Ni₂AsSe₂ (P6₃/mmc, #194), isolated sheet, 2 monolayers | LDA | work function 5.33 eV
Ta₃W₂Mo (010) surface (Cmmm, #65), 13.6 Å slab | HSE06 | work function 4.83 eV
Y₅GeTe₄ (001) surface (I4/m, #87), 9.0 Å slab | HSEsol | work function 2.96 eV
Ti₅Ru₄Rh (101) surface (P4/mmm, #123), 12.0 Å slab | BEEF-vdW | work function 3.87 eV
CaYS₂, (110)-cut slab, roughly 11 Å in thickness, corresponding to a {100} face of the cubic parent | r²SCAN (remark: doubtful) | work function 1.94 eV
PtPd₂Cu (010) surface (Cmcm, #63), 7.7 Å slab | HSE12s | work function 5.17 eV
VMo4Ir5 (P4/mmm), (110) surface, 7.7 Å film | r²SCAN | work function 4.73 eV
Sc₂SnN (11-20) surface (P6₃/mmc, #194), 8.2 Å slab | MS-B86bl | work function 3.05 eV